Calculated properties

| compound | symmetry | functional | result |
|---|---|---|---|
| orthorhombic Tl3Mg5Sm | No. 38 | r2SCAN | formation enthalpy -0.2 eV/atom |
| KBi2FeO6 | P21 | r2SCAN | largest atomic magnetic moment 3.68 μ_B; magnetization 0.00 T; energetic preference for ferromagnetism over the lowest-lying alternative ordering -120 meV per magnetic atom |
| hexagonal BaP2N4 | No. 182 | r2SCAN | incompressibility 158 GPa |
| tetragonal RuFeCsAs2 | No. 129 | PBE | largest atomic magnetic moment 2.10 μ_B; magnetization 0.00 T; unsigned degree of spin polarisation at EF 0.0 %; energetic preference for ferromagnetism over the lowest-lying alternative ordering -109 meV per magnetic atom |